Computed values

With DFT-PBEsol, we obtain for La1 Li1 O6 Ru2 [No. 123] a density of electronic states g(E) within roughly 0.2 eV on either side of the Fermi level of 0.684 states/eV per atom.